r2SCAN gives the zircon-type LaVO4 (110) surface (5.3 Å thick) an avg. NN distance rNN of 1.825 Å, a slab thickness between the outermost nuclei of 4.512 Å and a shortest interatomic distance of 1.684 Å.
PBEsol gives the (010) surface of CoFe (P21/m) (5.9 Å film) an avg. NN distance rNN of 2.385 Å, a slab thickness between the outermost nuclei of 3.981 Å and a shortest interatomic distance of 2.363 Å.
r2SCAN predicts that the BeZn2SSe2 (11-20) surface (P3m1, No. 156) (3.8 Å thick) has an avg. NN distance rNN of 2.199 Å, a slab thickness between the outermost nuclei of 2.554 Å and a shortest interatomic distance of 2.004 Å.
PBEsol gives the rutile-type ZrO2 (001) surface (P42/mnm, No. 136) (8.1 Å thick) an avg. NN distance rNN of 2.004 Å, a slab thickness between the outermost nuclei of 6.420 Å and a shortest interatomic distance of 1.951 Å.
PBE gives the TiTaSi4 (110) surface (C2/m, No. 12) (6.9 Å thick) an avg. NN distance rNN of 2.483 Å, a slab thickness between the outermost nuclei of 5.725 Å and a shortest interatomic distance of 2.386 Å.
PBEsol gives the BaNiS2 (100) surface (P4/nmm, No. 129) (6.5 Å thick) an avg. NN distance rNN of 2.427 Å, a slab thickness between the outermost nuclei of 4.433 Å and a shortest interatomic distance of 2.175 Å.
PBE+D3(BJ) gives a two-dimensional structure of NbWS4 (Cm, No. 8) (3-layer stack) an avg. NN distance rNN of 2.418 Å, a distance between the outermost atomic planes of 14.99 Å and an average spacing between adjacent layers of 5.912 Å.
r2SCAN+rVV10 gives a two-dimensional structure of BN (P-6m2, No. 187) (1 ML) an avg. NN distance rNN of 1.443 Å, a distance between the outermost atomic planes of 0.000 Å and a lattice parameter along the a axis of 2.500 Å.
PBEsol predicts that the VW2Si6 (001) surface (Immm, No. 71) (4.8 Å thick) has an avg. NN distance rNN of 2.526 Å, a slab thickness between the outermost nuclei of 3.007 Å and a shortest interatomic distance of 2.513 Å.
PBEsol gives the CaF2-type CoSi2 (110) surface (3.8 Å thick) an avg. NN distance rNN of 2.267 Å, a slab thickness between the outermost nuclei of 2.024 Å and a shortest interatomic distance of 2.267 Å.
PBEsol predicts that the (100) surface of FeAlF5 (Immm) (9.0 Å film) has an avg. NN distance rNN of 1.811 Å, a slab thickness between the outermost nuclei of 7.718 Å and a shortest interatomic distance of 1.722 Å.
PBEsol gives a (110)-oriented film of TaNbC2 (~11 Å thick ({100} of the parent cubic lattice), outermost Nb replaced by Ti) an avg. NN distance rNN of 2.161 Å, a distance between the outermost atomic planes of 8.948 Å and a distance from a substituent to the closest unsubstituted atom of the slab of 2.070 Å.
r2SCAN gives the (110) surface of ThS (Fm-3m) (10.0 Å film) an avg. NN distance rNN of 2.830 Å, a slab thickness between the outermost nuclei of 8.315 Å and a shortest interatomic distance of 2.779 Å.
PBE gives the YScInN3 (010) surface (Imm2, No. 44) (4.7 Å thick) an avg. NN distance rNN of 2.259 Å, a slab thickness between the outermost nuclei of 2.611 Å and a shortest interatomic distance of 2.158 Å.
PBEsol predicts that the CuPt-ordered InGaSb2 (11-20) surface (6.7 Å thick) has an avg. NN distance rNN of 2.692 Å, a slab thickness between the outermost nuclei of 5.163 Å and a shortest interatomic distance of 2.634 Å.
PBE gives a (111)-oriented film of Ni3Pd (approximately 8 Å thick, with Cu on the outermost Ni sites) an avg. NN distance rNN of 2.548 Å, a distance between the outermost atomic planes of 6.446 Å and a distance from a substituent to the closest unsubstituted atom of the slab of 2.578 Å.
PBEsol gives the Mg2CdO3 (110) surface (I4/mmm, No. 139) (8.9 Å thick) an avg. NN distance rNN of 2.126 Å, a slab thickness between the outermost nuclei of 7.019 Å and a shortest interatomic distance of 2.066 Å.
PBE predicts that the Al2NP (11-20) surface (R3m, No. 160) (5.2 Å thick) has an avg. NN distance rNN of 1.979 Å, a slab thickness between the outermost nuclei of 4.339 Å and a shortest interatomic distance of 1.818 Å.
PBE predicts that the La2YLuO6 (010) surface (Cm, No. 8) (3.8 Å thick) has an avg. NN distance rNN of 2.174 Å, a slab thickness between the outermost nuclei of 3.175 Å and a shortest interatomic distance of 2.078 Å.
PBEsol predicts that the HfTi3N2 (010) surface (Amm2, No. 38) (13.9 Å thick) has an avg. NN distance rNN of 2.070 Å, a slab thickness between the outermost nuclei of 12.93 Å and a shortest interatomic distance of 1.993 Å.
PBE gives the Ta5WC6 (010) surface (Cmmm, No. 65) (20.1 Å thick) an avg. NN distance rNN of 2.184 Å, a slab thickness between the outermost nuclei of 18.07 Å and a shortest interatomic distance of 2.068 Å.
LDA predicts that the FeB-type TiSi (001) surface (Pnma, No. 62) (9.9 Å thick) has an avg. NN distance rNN of 2.427 Å, a slab thickness between the outermost nuclei of 9.031 Å and a shortest interatomic distance of 2.347 Å.
PBEsol gives the Pt2GeSi (100) surface (Pmn21, No. 31) (7.3 Å thick) an avg. NN distance rNN of 2.403 Å, a slab thickness between the outermost nuclei of 5.827 Å and a shortest interatomic distance of 2.340 Å.
PBEsol predicts that the Al3P2As (010) surface (Imm2, No. 44) (11.8 Å thick) has an avg. NN distance rNN of 2.361 Å, a slab thickness between the outermost nuclei of 10.19 Å and a shortest interatomic distance of 2.330 Å.